DFT results

[PBEsol] SnSb2Te4 [R-3m], P on the Sb site, site fraction 1/8 (remark: doubtful: it includes the strain energy of another functional's geometry): energy of substitution = 0.94 eV
[vdW-DF2] SrMnO3 (strontium manganese trioxide) [Pm-3m]: density of states within about 0.4 eV of the Fermi energy = 0.418 states/eV per atom, spin polarization near the Fermi level = 72.58 %, maximum atom-resolved spin moment = 2.522 μ_B; vs lab value: ordered moment 2.6 μB (cubic, for Mn, 77 K)
[HSE06] CdMg2CaSe4 [I4/mmm]: ΔHf = -1.36 eV per atom
[HSE06] In2ScRbCl6 [R3], neutral Cl interstitial, simulation box of 30 atoms (remark: doubtful: the run may have ended in a false, metastable or unconverged electronic or spin state): calculated maximum bandgap in the neighbourhood of the Fermi energy = 2.126 eV, calculated electronic gap between occupied and empty levels = 0.000 eV, net μ_spin per cell = 0.000 μ_B, maximum atom-resolved spin moment = 0.000 μ_B